compound & symmetry & theory & result \\
\hline
AgAl(SeO4)2 & C2/m & DFT-r2SCAN & electron density of states mass 0.47 m_e; effective density of conduction states at 300 K 8.2e+18 per cm³; distance to the next conduction band 1.47 eV; hole mass 6.6 m_e; hole density of states mass 12 m_e; effective density of valence states at 300 K 1.1e+21 per cm³ \\
TbCo4B4 & P42/nmc & DFT-r2SCAN & resistivity times mean free path along worst axis 45.9 ×10⁻¹⁶ Ω m² \\